DFT results

According to AM05, NbP (niobium phosphide) (space group #194) (hexagonal wurtzite as starting point) has a relative energy vs. the I41md polymorph of 535.1 meV/atom.
According to SevenNet-l3i5 (machine-learned potential), TaAs (tantalum arsenide) (space group #225) has a relative energy vs. the I41md polymorph of 329.2 meV/atom.